ZrSiSe [P4/nmm] by MACE-MPA-0 (machine-learned potential) -> modulus of rigidity (Hill average) 80.91 GPa, aggregate Young's modulus Y (VRH) 189.1 GPa, elastic stiffness coefficient c11 247.2 GPa, elastic stiffness coefficient c12 71.27 GPa, elastic stiffness coefficient c13 47.89 GPa, elastic stiffness coefficient c33 106.5 GPa
AlWRu [I4mm, No. 107], under 16 GPa by PET-OMat-S (machine-learned potential) -> cell volume per atom 14 Å^3/atom
Co₆ZrSiGe₅ [P6mm, No. 183] by SCAN -> near-Fermi-level density of states (DOS, window half-width ≈ 0.4 eV) 0.508 states/eV per atom
LiNaO [P4/nmm, No. 129], biaxially strained by -0.8% in the (001) plane by GW (G₀W₀@LDA) -> calculated E_gap 6.0 eV